Crystal	Symmetry	Case	Method	Result
Mo2S3Se	C2/m	+0.8% biaxial strain in the (100) plane	PBE+D3(BJ)	lattice constant a 25.09 Å; lattice constant b 3.205 Å; lattice constant c 5.547 Å; density 5.594 g/cm³; mean distance to the nearest neighbour 2.424 Å; shortest distance from S to its first shell of neighbours 2.401 Å
GaHgSeTe	P-6m2	in the InGaSeTe lattice	PBE+D3(BJ)	mean distance to the nearest neighbour 2.660 Å; mean distance from the Hg site to its 4 nearest neighbours 2.843 Å